Calculated properties

free-standing (100) slab of polar orthorhombic (Pca21) Hf₀.₅Zr₀.₅O₂ with 6 cation layers, [001] polar axis, Hf and Zr on alternating atomic planes, NH₃ adsorbed on both surfaces at 2 per 26 Å² each; PBEsol on r²SCAN+rVV10 geometries (remark: not checked against measurements; sensitive to the arrangement of H); vacuum level at the polarization's positive face minus that at its negative face -0.64 eV
free-standing (001) slab of polar orthorhombic (Pca21) ZrO₂ with 6 cation layers, polar axis c, each side gains 3 H₂O for every 27 Å² cell, face names follow the film's polarization when cut; r²SCAN+rVV10 (remark: not checked against measurements; the film left that phase as it relaxed, and what it became depends on the search; some molecules are loosely bound and turn easily; sensitive to the arrangement of H); vacuum level at the polarization's positive face minus that at its negative face 0.84 eV
a free-standing (001) film of 8 cation layers cut from polar orthorhombic (Pca21) HfO2, polar axis c, with 1 × (OH⁻ added on the positive face and H⁺ added on the negative face) per 26 Å² cell; r²SCAN on r²SCAN+rVV10 geometries (remark: not checked against measurements; sensitive to the arrangement of H); vacuum level at the polarization's positive face minus that at its negative face 0.28 eV